DFT results

## Ir2TiO6 (space group Pnnm, no. 58)
DFT (r2SCAN) results
remark: the magnetic order is undecided
magnetic moment: 0.00 μB/atom

## VMg3N2Se2 (space group P21/m, no. 11)
r²SCAN+rVV10 results
magnetic moment: 0.00 μB/atom

## ruthenium trioxide (space group P21, no. 4)
r²SCAN+rVV10 results
magnetic moment: 0.00 μB/atom

## MgMo2O4 (space group Fd-3m)
r²SCAN+U results
magnetic moment: 0.00 μB/atom

## V6Ga2La3Sr5O24 (space group Cm, no. 8)
DFT-PBEsol results
magnetic moment: 0.17 μB/atom

## AlO4N (space group Pbca, no. 61)
r²SCAN+rVV10 results
magnetic moment: 0.00 μB/atom

## ScMgSbO5 (space group Cmc21, no. 36)
r²SCAN+rVV10 results
magnetic moment: 0.00 μB/atom

## FeY (space group R-3m, no. 166)
DFT (r2SCAN) results
magnetic moment: 0.83 μB/atom

## Au3Ni2LaSb4 (space group R-3m, no. 166)
r²SCAN+rVV10 results
magnetic moment: 0.00 μB/atom

## Fe6MoTa2 (space group R-3m, no. 166)
DFT-PBEsol results
remark: the magnetic order is undecided
magnetic moment: 0.17 μB/atom

## ScGe3As5 (space group P3m1, no. 156)
r²SCAN+rVV10 results
remark: the magnetic order is undecided
magnetic moment: 0.00 μB/atom

## ordered Hg0.5Zn0.5F2 (space group I41/a, no. 88)
DFT (r2SCAN) results
magnetic moment: 0.00 μB/atom

## Hf2CoSe6 (space group P-3m1, no. 164)
r²SCAN+rVV10 results
remark: the magnetic order is undecided
magnetic moment: 0.02 μB/atom

## Au2Fe (space group I4/mmm, no. 139)
DFT (r2SCAN) results
magnetic moment: 0.00 μB/atom

## GaMnB (space group Pmmm, no. 47)
DFT (r2SCAN) results
magnetic moment: 0.00 μB/atom

## Ga2B (space group P2/m)
DFT (r2SCAN) results
magnetic moment: 0.00 μB/atom